DFT results

| crystal | space group | case | functional | result |
|---|---|---|---|---|
| monoclinic Sr₃Ag₈In₃ | C2/m | tin atom occupying an indium lattice site (next to 6 Ag and 2 In), 1 out of 6 | HSE12 | N(E) within ~0.4 eV of E_F 0.374 states/eV per atom |
| (010)-oriented monoclinic La₃Co₂Ga₃ surface | C2/m | t_film = 6.5 Å | GGA-PBEsol | surface energy per unit area 1.4 J/m^2 |
| Ti₄CuZn | - | slab cut parallel to the (110) plane, around 10 angstroms thick, outermost copper swapped out for gold | GGA-PBEsol | magnetic moment 0.2 μ_B/atom |
| Cs4RhO4 | C2/m | - | r²SCAN+D3(BJ)-ATM | mean atomic volume 24 Å^3/atom |